Calculated properties

HISS gives SiGeCl₄ (space group Pmn2₁, orthorhombic) ((100) biaxial strain, ε = +1%) a calculated VBM–CBM gap of 3.23 eV.
LDA gives B₄PNSb₂ (space group R3m, rhombohedral) a calculated VBM–CBM gap of 0.00 eV.
CAM-B3LYP predicts that In2Ga2PAs3 (space group P3m1) (+2.4% uniaxial strain along [0001]) has a calculated VBM–CBM gap of 2.54 eV.
PBEsol+D3(BJ) predicts that CaAl₂C₂ (space group P3̄m1, trigonal) (pressure: 4 GPa) has a calculated VBM–CBM gap of 0.71 eV.
HSE06 predicts that GaAl₃P₃Sb (space group Cm, monoclinic) (-3% [010] uniaxial strain) has a calculated VBM–CBM gap of 0.78 eV.
LC-ωPBE predicts that cubic perovskite strontium metasilicate has a calculated VBM–CBM gap of 10.51 eV.
HSE06 predicts that KFePb₂O₆ (space group R3, rhombohedral) (remark: not the ground state; doubtful: it relaxed to a cell whose proportions differ from the given one's by over 8%) has a calculated VBM–CBM gap of 1.73 eV.
LDA gives CuInAl3GaSe8 (space group R3m) (remark: doubtful: the gap is so narrow that the bands may be crossed or inverted) a calculated VBM–CBM gap of 0.08 eV.
PBEsol+DMFT gives Co₃PtN (space group Pm3̄m, cubic) ((001) biaxial strain, ε = +1%) a calculated VBM–CBM gap of 0.00 eV.
M06-2X gives chalcopyrite zinc tin nitride a calculated VBM–CBM gap of 4.35 eV.
In the lab, AlCu (body-centered orthorhombic) shows a band gap of 0 eV (metallic, no gap). HSE12s+SOC predicts that AlCu (space group Cm) has a calculated VBM–CBM gap of 0.00 eV.
revPBE0 predicts that aluminium niobate (space group I4₁md, tetragonal) (at the lattice parameters of GaNbO₄) has a calculated VBM–CBM gap of 4.40 eV.
WC gives LaMgAg (space group I4/mmm) a calculated VBM–CBM gap of 0.00 eV.
DD-RSH-CAM predicts that potassium peroxide (space group P4₂/mnm, tetragonal) has a calculated VBM–CBM gap of 5.81 eV.
PBEsol gives ZrNi₂Si₂ (space group I4/mmm, tetragonal) (pressure: 10 GPa) a calculated VBM–CBM gap of 0.00 eV.
HSE06 gives MgHg₃SeSTe₂ (space group Pm, monoclinic) a calculated VBM–CBM gap of 0.48 eV.